Computed values

1. CsKH6HfO6 (R3): SevenNet-0 (machine-learned potential) elastic stiffness coefficient c44 14.54 GPa, νH 0.369, vL (polycrystal) 3.139 km/s, vt (polycrystal) 1.430 km/s, Debye temperature ΘD from the average sound velocity 208.3 K
2. cubic SrTiO3 (Pm-3m), under biaxial strain of +1.6% in the (001) plane, other dimensions fixed: GW (G0W0@PBE) calculated energy band gap 3.06 eV [experiment: unstrained SrTiO3 (Pm-3m): band gap = 3.2 eV (bulk)]